First-principles data

Compound	Space group	Method	Result
CuCdF6	R-3	r2SCAN	electric field gradient Vzz at Cu -8.06 ×10²¹ V/m²; ηQ(Cu) 0.03; size of the Cu NMR quadrupolar coupling CQ 42.9 MHz; maximum copper nuclear quadrupole resonance (NQR) frequency 21.4 MHz; electric field gradient Vzz at Cd -4.57 ×10²¹ V/m²; ηQ(Cd) 0.26
Na₂TlBiSe₄	P2/m	r2SCAN+rVV10	electric field gradient Vzz at Tl 3.57 ×10²¹ V/m²; ηQ(Tl) 0.65; electric field gradient Vzz at Bi 3.19 ×10²¹ V/m²; ηQ(Bi) 0.26; size of the Bi NMR quadrupolar coupling CQ 32.5 MHz; maximum bismuth nuclear quadrupole resonance (NQR) frequency 5.39 MHz
CoVAsO₆	P-31c	r2SCAN+U	electric field gradient Vzz at O 7.14 ×10²¹ V/m²; ηQ(O) 0.85; size of the O NMR quadrupolar coupling CQ 4.42 MHz; maximum oxygen nuclear quadrupole resonance (NQR) frequency 1.20 MHz
CaPtAl2Si	I4mm	r2SCAN	electric field gradient Vzz at Ca 2.06 ×10²¹ V/m²; ηQ(Ca) 0.00; size of the Ca NMR quadrupolar coupling CQ 2.03 MHz; maximum calcium nuclear quadrupole resonance (NQR) frequency 0.435 MHz; electric field gradient Vzz at Al 2.06 ×10²¹ V/m²; ηQ(Al) 0.02
AlSnO(BO₃)	Pnma	r2SCAN	electric field gradient Vzz at Al -2.77 ×10²¹ V/m²; ηQ(Al) 0.54; size of the Al NMR quadrupolar coupling CQ 9.81 MHz; maximum aluminum nuclear quadrupole resonance (NQR) frequency 2.80 MHz; electric field gradient Vzz at Sn -21.1 ×10²¹ V/m²; ηQ(Sn) 0.09
YNi4Al	Cmmm	r2SCAN	electric field gradient Vzz at Y 7.98 ×10²¹ V/m²; ηQ(Y) 0.11; electric field gradient Vzz at Al 2.71 ×10²¹ V/m²; ηQ(Al) 0.76; size of the Al NMR quadrupolar coupling CQ 9.61 MHz; maximum aluminum nuclear quadrupole resonance (NQR) frequency 2.64 MHz
LaSc2Ir2	I4/mmm	r2SCAN	electric field gradient Vzz at La 7.09 ×10²¹ V/m²; ηQ(La) 0.00; size of the La NMR quadrupolar coupling CQ 35.3 MHz; maximum lanthanum nuclear quadrupole resonance (NQR) frequency 7.57 MHz; electric field gradient Vzz at Sc 1.25 ×10²¹ V/m²; ηQ(Sc) 0.00
NaAgSiF6	P312	r2SCAN	electric field gradient Vzz at Si 0.037 ×10²¹ V/m²; ηQ(Si) 0.00; electric field gradient Vzz at F 11.8 ×10²¹ V/m²; ηQ(F) 0.41
CsPbPaS4	Imma	r2SCAN+rVV10	electric field gradient Vzz at Pa 33.9 ×10²¹ V/m²; ηQ(Pa) 0.70
CaCoNiB₂	I-4m2	r2SCAN	electric field gradient Vzz at Ca -2.82 ×10²¹ V/m²; ηQ(Ca) 0.00; size of the Ca NMR quadrupolar coupling CQ 2.79 MHz; maximum calcium nuclear quadrupole resonance (NQR) frequency 0.597 MHz; electric field gradient Vzz at Co -0.45 ×10²¹ V/m²; ηQ(Co) 0.00
CsLiHfSe₃	Cmcm	r2SCAN+rVV10	electric field gradient Vzz at Cs 9.03 ×10²¹ V/m²; ηQ(Cs) 0.27; size of the Cs NMR quadrupolar coupling CQ 0.749 MHz; maximum cesium nuclear quadrupole resonance (NQR) frequency 0.159 MHz; electric field gradient Vzz at Li -0.019 ×10²¹ V/m²; ηQ(Li) 0.08
C₇H₁₂ClNO₃S	P-1	r2SCAN+rVV10	electric field gradient Vzz at N 3.44 ×10²¹ V/m²; ηQ(N) 0.36; size of the N NMR quadrupolar coupling CQ 1.70 MHz; maximum nitrogen nuclear quadrupole resonance (NQR) frequency 1.43 MHz; electric field gradient Vzz at S 16.5 ×10²¹ V/m²; ηQ(S) 0.52
La₂AgIn₃	Cm	r2SCAN	electric field gradient Vzz at Ag 3.74 ×10²¹ V/m²; ηQ(Ag) 0.62
Fe₄Pd₁₅Te	P4/mmm	r2SCAN	electric field gradient Vzz at Te 9.61 ×10²¹ V/m²; ηQ(Te) 0.00
RbTlUBr₆	P-31c	r2SCAN+U	electric field gradient Vzz at Rb 1.09 ×10²¹ V/m²; ηQ(Rb) 0.00; size of the Rb NMR quadrupolar coupling CQ 3.51 MHz; maximum rubidium nuclear quadrupole resonance (NQR) frequency 1.75 MHz; electric field gradient Vzz at Tl 4.38 ×10²¹ V/m²; ηQ(Tl) 0.00
CaLaY2S4	P2/m	r2SCAN	electric field gradient Vzz at Ca -0.28 ×10²¹ V/m²; ηQ(Ca) 0.17; size of the Ca NMR quadrupolar coupling CQ 0.277 MHz; maximum calcium nuclear quadrupole resonance (NQR) frequency 0.059 MHz; electric field gradient Vzz at La -1.56 ×10²¹ V/m²; ηQ(La) 0.44
YNb(PO₄)₂(SO₄)	Cc	r2SCAN	electric field gradient Vzz at S -2.45 ×10²¹ V/m²; ηQ(S) 0.47; size of the S NMR quadrupolar coupling CQ 4.12 MHz; maximum sulfur nuclear quadrupole resonance (NQR) frequency 2.13 MHz
Na₂RuH₂F₈	C2/m	r2SCAN	electric field gradient Vzz at Na 0.33 ×10²¹ V/m²; ηQ(Na) 0.93; size of the Na NMR quadrupolar coupling CQ 0.818 MHz; maximum sodium nuclear quadrupole resonance (NQR) frequency 0.464 MHz; electric field gradient Vzz at Ru 22.5 ×10²¹ V/m²; ηQ(Ru) 0.41
Ta₄SiSe₈	F-43m	r2SCAN	electric field gradient Vzz at Ta 2.58 ×10²¹ V/m²; ηQ(Ta) 0.00; size of the Ta NMR quadrupolar coupling CQ 197 MHz; maximum tantalum nuclear quadrupole resonance (NQR) frequency 42.3 MHz; electric field gradient Vzz at Si 0.00 ×10²¹ V/m²
CsCrF6	R-3m	r2SCAN+U	electric field gradient Vzz at Cs 1.82 ×10²¹ V/m²; ηQ(Cs) 0.00; size of the Cs NMR quadrupolar coupling CQ 0.151 MHz; maximum cesium nuclear quadrupole resonance (NQR) frequency 0.032 MHz; electric field gradient Vzz at Cr -12.5 ×10²¹ V/m²; ηQ(Cr) 0.00
Sc2CoPd	P4/mmm	r2SCAN	electric field gradient Vzz at Sc 0.42 ×10²¹ V/m²; ηQ(Sc) 0.00; size of the Sc NMR quadrupolar coupling CQ 2.26 MHz; maximum scandium nuclear quadrupole resonance (NQR) frequency 0.483 MHz; electric field gradient Vzz at Co 1.16 ×10²¹ V/m²; ηQ(Co) 0.00
Pd₂Bi	Cmcm	r2SCAN	electric field gradient Vzz at Bi 5.95 ×10²¹ V/m²; ηQ(Bi) 0.96; size of the Bi NMR quadrupolar coupling CQ 60.7 MHz; maximum bismuth nuclear quadrupole resonance (NQR) frequency 9.33 MHz
NaAlH₃BP₂O₁₀	C2/c	r2SCAN	electric field gradient Vzz at Na 0.47 ×10²¹ V/m²; ηQ(Na) 0.40; size of the Na NMR quadrupolar coupling CQ 1.19 MHz; maximum sodium nuclear quadrupole resonance (NQR) frequency 0.609 MHz; electric field gradient Vzz at Al -0.88 ×10²¹ V/m²; ηQ(Al) 0.54
ordered MgIn₀.₅Ga₀.₅	P4/mmm	r2SCAN	electric field gradient Vzz at Mg 0.16 ×10²¹ V/m²; ηQ(Mg) 0.00; size of the Mg NMR quadrupolar coupling CQ 0.752 MHz; maximum magnesium nuclear quadrupole resonance (NQR) frequency 0.226 MHz; electric field gradient Vzz at In -2.59 ×10²¹ V/m²; ηQ(In) 0.00